When As<sub>2</sub>Li<sub>3</sub>Rb<sub>3</sub> in R-3m is calculated with r²SCAN+rVV10, the m<sub>e</sub>* (DOS) is 0.21 m_0, the N<sub>c</sub> at 300 K is 2.5e+18 per cm³, the gap to the next-higher conduction band is 1.14 eV, the effective mass of holes is 2.6 m_0, the m<sub>dh</sub>* is 8.3 m_0 and the VB effective density of states at 300 K is 6e+20 per cm³. When Cu<sub>2</sub>F<sub>6</sub>Ni in C2/c is calculated with r²SCAN+U, the m<sub>e</sub>* (DOS) is 4.5 m_0, the N<sub>c</sub> at 300 K is 2.4e+20 per cm³, the energy separation to the next conduction band of the same spin is 0.12 eV, the effective mass of holes is 5.0 m_0, the m<sub>dh</sub>* is 13 m_0 and the VB effective density of states at 300 K is 1.1e+21 per cm³. We ran DFT-r2SCAN on O<sub>6</sub>TeW in Fm-3m and found that its m<sub>e</sub>* (DOS) is 0.65 m_0, its N<sub>c</sub> at 300 K is 1.3e+19 per cm³, its gap to the next-higher conduction band is 0.81 eV, its effective mass of holes is 1.7 m_0, its m<sub>dh</sub>* is 9.5 m_0 and its VB effective density of states at 300 K is 7.3e+20 per cm³. We ran DFT-r2SCAN on Be2SnGeAs4 in I-4 and found that its m<sub>e</sub>* (DOS) is 0.64 m_0, its N<sub>c</sub> at 300 K is 1.3e+19 per cm³, its gap to the next-higher conduction band is 0.03 eV, its effective mass of holes is 0.30 m_0, its m<sub>dh</sub>* is 0.74 m_0 and its VB effective density of states at 300 K is 1.6e+19 per cm³. When C<sub>20</sub>H<sub>26</sub>Cl<sub>6</sub>N<sub>6</sub>O<sub>4</sub>Pu in P-1 is calculated with r²SCAN+rVV10, the m<sub>e</sub>* (DOS) is 31 m_0, the N<sub>c</sub> at 300 K is 4.3e+21 per cm³, the gap to the next-higher conduction band is 0.00 eV, the m<sub>dh</sub>* is 23 m_0, the VB effective density of states at 300 K is 2.8e+21 per cm³ and the energy spacing of the two uppermost valence bands is 1.11 eV. When C<sub>6</sub>H<sub>5</sub>NO<sub>2</sub>S<sub>3</sub> in P2<sub>1</sub>/c is calculated with r²SCAN+rVV10, the m<sub>e</sub>* (DOS) is 7.7 m_0, the N<sub>c</sub> at 300 K is 5.3e+20 per cm³, the gap to the next-higher conduction band is 0.00 eV, the effective mass of holes is 15 m_0, the m<sub>dh</sub>* is 12 m_0 and the VB effective density of states at 300 K is 9.8e+20 per cm³. When C<sub>4</sub>Fe<sub>3</sub>O<sub>12</sub>Tl in C2 is calculated with r²SCAN+U, the m<sub>e</sub>* (DOS) is 7.4 m_0, the N<sub>c</sub> at 300 K is 5e+20 per cm³, the energy separation to the next conduction band of the same spin is 0.07 eV, the effective mass of holes is 45 m_0, the m<sub>dh</sub>* is 15 m_0 and the VB effective density of states at 300 K is 1.4e+21 per cm³. When PaS<sub>6</sub>Tl<sub>2</sub>Tm<sub>2</sub> in C2/m is calculated with r²SCAN+rVV10, the m<sub>e</sub>* (DOS) is 1.5 m_0, the N<sub>c</sub> at 300 K is 4.7e+19 per cm³, the energy separation to the next conduction band of the same spin is 0.11 eV, the ΔE from CBM to opposite-spin CBM is 0.13 eV, the effective mass of holes is 49 m_0 and the m<sub>dh</sub>* is 12 m_0. We ran DFT-r2SCAN on Cs2KTmF6 in Fm-3m and found that its m<sub>e</sub>* (DOS) is 0.47 m_0, its N<sub>c</sub> at 300 K is 8.2e+18 per cm³, its gap to the next-higher conduction band is 1.08 eV, its effective mass of holes is 12 m_0, its m<sub>dh</sub>* is 31 m_0 and its VB effective density of states at 300 K is 4.3e+21 per cm³. We ran DFT-r2SCAN on As<sub>2</sub>O<sub>7</sub>Rb<sub>4</sub> in C2 and found that its m<sub>e</sub>* (DOS) is 0.48 m_0, its N<sub>c</sub> at 300 K is 8.5e+18 per cm³, its gap to the next-higher conduction band is 2.42 eV, its effective mass of holes is 15 m_0, its m<sub>dh</sub>* is 14 m_0 and its VB effective density of states at 300 K is 1.3e+21 per cm³. When InO<sub>4</sub>P in I4<sub>1</sub>/amd is calculated with DFT-r2SCAN, the m<sub>e</sub>* (DOS) is 0.37 m_0, the N<sub>c</sub> at 300 K is 5.6e+18 per cm³, the gap to the next-higher conduction band is 1.67 eV, the effective mass of holes is 3.5 m_0, the m<sub>dh</sub>* is 5.1 m_0 and the VB effective density of states at 300 K is 2.9e+20 per cm³. When HoLa<sub>2</sub>Rb<sub>3</sub>Te<sub>6</sub> in C2/m is calculated with r²SCAN+rVV10, the m<sub>e</sub>* (DOS) is 1.4 m_0, the N<sub>c</sub> at 300 K is 4.3e+19 per cm³, the gap to the next-higher conduction band is 0.14 eV, the effective mass of holes is 0.71 m_0, the m<sub>dh</sub>* is 1.3 m_0 and the VB effective density of states at 300 K is 3.7e+19 per cm³. We ran DFT-r2SCAN on AlCr<sub>4</sub>LiS<sub>8</sub> in F-43m and found that its m<sub>e</sub>* (DOS) is 1.3 m_0, its N<sub>c</sub> at 300 K is 3.6e+19 per cm³, its energy separation to the next conduction band of the same spin is 0.07 eV, its effective mass of holes is 5.4 m_0, its m<sub>dh</sub>* is 8.1 m_0 and its VB effective density of states at 300 K is 5.8e+20 per cm³. When BaCa5Te6 in C2/m is calculated with r²SCAN+rVV10, the m<sub>e</sub>* (DOS) is 0.96 m_0, the N<sub>c</sub> at 300 K is 2.4e+19 per cm³, the gap to the next-higher conduction band is 0.50 eV, the effective mass of holes is 0.62 m_0, the m<sub>dh</sub>* is 0.93 m_0 and the VB effective density of states at 300 K is 2.3e+19 per cm³. We ran DFT-r2SCAN on Mg2VN3 in Cmc21 and found that its m<sub>e</sub>* (DOS) is 1.6 m_0, its N<sub>c</sub> at 300 K is 5.1e+19 per cm³, its gap to the next-higher conduction band is 0.11 eV, its effective mass of holes is 1.6 m_0, its m<sub>dh</sub>* is 3.6 m_0 and its VB effective density of states at 300 K is 1.7e+20 per cm³. We ran r²SCAN+rVV10 on InSn3Cl7 in C2/m and found that its m<sub>e</sub>* (DOS) is 1.9 m_0, its N<sub>c</sub> at 300 K is 6.5e+19 per cm³, its gap to the next-higher conduction band is 0.24 eV, its effective mass of holes is 1.4 m_0, its m<sub>dh</sub>* is 2.6 m_0 and its VB effective density of states at 300 K is 1.1e+20 per cm³. When Ba<sub>3</sub>Be<sub>2</sub>O<sub>5</sub> in P2<sub>1</sub>/c is calculated with DFT-r2SCAN, the m<sub>e</sub>* (DOS) is 0.60 m_0, the N<sub>c</sub> at 300 K is 1.2e+19 per cm³, the gap to the next-higher conduction band is 0.35 eV, the effective mass of holes is 2.2 m_0, the m<sub>dh</sub>* is 2.5 m_0 and the VB effective density of states at 300 K is 1e+20 per cm³. When FeMg<sub>30</sub>MnO<sub>32</sub> in P4/mmm is calculated with r²SCAN+U, the m<sub>e</sub>* (DOS) is 3.5 m_0, the N<sub>c</sub> at 300 K is 1.6e+20 per cm³, the energy separation to the next conduction band of the same spin is 0.00 eV, the ΔE from CBM to opposite-spin CBM is 0.03 eV, the m<sub>dh</sub>* is 13 m_0 and the VB effective density of states at 300 K is 1.2e+21 per cm³. We ran r²SCAN+rVV10 on NH₄TlCl₄ in I4₁/a, #88 and found that its m<sub>e</sub>* (DOS) is 0.76 m_0, its N<sub>c</sub> at 300 K is 1.7e+19 per cm³, its gap to the next-higher conduction band is 0.60 eV, its effective mass of holes is 5.9 m_0, its m<sub>dh</sub>* is 10 m_0 and its VB effective density of states at 300 K is 8.4e+20 per cm³. We ran DFT-r2SCAN on AgCuO<sub>6</sub>V<sub>2</sub> in C2/c and found that its m<sub>e</sub>* (DOS) is 3.9 m_0, its N<sub>c</sub> at 300 K is 2e+20 per cm³, its gap to the next-higher conduction band is 0.07 eV, its effective mass of holes is 12 m_0, its m<sub>dh</sub>* is 13 m_0 and its VB effective density of states at 300 K is 1.2e+21 per cm³. When Br<sub>4</sub>CsMgRb in P2<sub>1</sub>/m is calculated with r²SCAN+rVV10, the m<sub>e</sub>* (DOS) is 0.36 m_0, the N<sub>c</sub> at 300 K is 5.4e+18 per cm³, the gap to the next-higher conduction band is 1.53 eV, the effective mass of holes is 1.6 m_0, the m<sub>dh</sub>* is 6.8 m_0 and the VB effective density of states at 300 K is 4.4e+20 per cm³. We ran DFT-r2SCAN on ScNaFr₂F₆ in Fm-3m, #225 and found that its m<sub>e</sub>* (DOS) is 32 m_0, its N<sub>c</sub> at 300 K is 4.5e+21 per cm³, its gap to the next-higher conduction band is 0.00 eV, its effective mass of holes is 5.1 m_0, its m<sub>dh</sub>* is 23 m_0 and its VB effective density of states at 300 K is 2.8e+21 per cm³. When CuNa<sub>2</sub>O<sub>10</sub>Si<sub>4</sub> in P-1 is calculated with DFT-r2SCAN, the m<sub>e</sub>* (DOS) is 13 m_0, the N<sub>c</sub> at 300 K is 1.2e+21 per cm³, the energy separation to the next conduction band of the same spin is 1.83 eV, the effective mass of holes is 34 m_0, the m<sub>dh</sub>* is 17 m_0 and the VB effective density of states at 300 K is 1.8e+21 per cm³. When F<sub>3</sub>FeNa<sub>2</sub>O<sub>4</sub>S in P2<sub>1</sub>/m is calculated with r²SCAN+U, the m<sub>e</sub>* (DOS) is 29 m_0, the N<sub>c</sub> at 300 K is 3.8e+21 per cm³, the energy separation to the next conduction band of the same spin is 0.14 eV, the effective mass of holes is 9.7 m_0, the m<sub>dh</sub>* is 9.9 m_0 and the VB effective density of states at 300 K is 7.8e+20 per cm³.